Calculated properties

* Hf₆PtSn [#143]: DFT (PBEsol) density of states within about 0.4 eV of the Fermi level 0.825 states/eV per atom, energy relative to the P-3 order -0.259 meV/atom
* CsTiSe₂ [#15], -3% biaxial strain in (100), no Poisson relaxation: PBEsol+DMFT largest lasting moment of a d shell in the paramagnet 0.666 μB, largest instantaneous moment of a d shell 1.564 μB, mass enhancement of the quasiparticles 2.106
* YRhZn₄ [#216]: DFT-LDA theoretical band gap 0.5 eV
* YNiCu [#51], biaxially strained by +2% in the (100) plane: SCAN+rVV10 density of states within about 0.2 eV of the Fermi level 0.604 states/eV per atom